We ran DFT-PBE on tetragonal LiNbO3 (space group P4mm, No. 99) and found that its ΔEf is -2.56 eV atom⁻¹. Experimentally, LiNbO3 (hexagonal, R3c) has a formation enthalpy of -1365.2 kJ/mol (298 K). We ran PET-MAD-S 1.6 (machine-learned potential) on orthorhombic InAlPAs (space group Pmm2, No. 25) and found that its ΔEf is -0.51 eV atom⁻¹. When monoclinic Cs4PdNiBi4 (space group C2/m, No. 12) is calculated with PET-OMat-S (machine-learned potential), the ΔEf is -0.29 eV atom⁻¹. When MnCu2Nb2O8 (space group C2/c) is calculated with PBE+U, the ΔEf is -2.22 eV atom⁻¹. We ran MS2 on monoclinic V2Ti2CN (space group Pm, No. 6) (remark: doubtful: it includes the strain energy of another functional's geometry) and found that its ΔEf is -0.88 eV atom⁻¹. When hexagonal MoVS2Se2 (space group P-6m2, No. 187) is calculated with DFT (LDA) (remark: doubtful: it includes the strain energy of another functional's geometry), the ΔEf is -0.88 eV atom⁻¹. When orthorhombic Sr4AuInN2 (space group Amm2, No. 38) is calculated with DFT-PBE, the ΔEf is -0.73 eV atom⁻¹. We ran DFT-r2SCAN on BiNbSe4 (space group Cmmm) and found that its ΔEf is -0.44 eV atom⁻¹. When AgMnBO3 (space group C2/c) is calculated with PBE+U, the ΔEf is -1.93 eV atom⁻¹. When rhombohedral TaNb (space group R-3m, No. 166) is calculated with DFT-r2SCAN (remark: doubtful: it includes the strain energy of another functional's geometry), the ΔEf is 0.29 eV atom⁻¹. When tetragonal RbBaInP2 (space group P-4m2, No. 115) is calculated with DFT-PBEsol, the ΔEf is -0.29 eV atom⁻¹. We ran DFT-PBE on monoclinic Ge3Si2C7 (space group Cm, No. 8) and found that its ΔEf is 0.71 eV atom⁻¹.